First-principles data

compound	case	functional	remark	minimum interatomic distance between O of the adsorbed molecule and Ti of the substrate surface [Å]	minimum interatomic distance between Mo of the adsorbed molecule and N of the substrate surface [Å]	height of the precursor's Mo relative to the undisturbed layer's topmost non-H atom [Å]	total Bader charge of the adsorbed molecule [e]
clean TiN(100)	MoO2Cl2 adsorbed on a full inhibitor layer of trichloro(propyl)silane (bound by Si(nPr)Cl3 → SiC3H7Cl2* + Cl*; 1.7 per nm²), less one molecule per cell,, 1.78 nm² surface unit cell	r2SCAN+rVV10	its electronic state is in doubt	1.87	2.01	-3.7	-1.45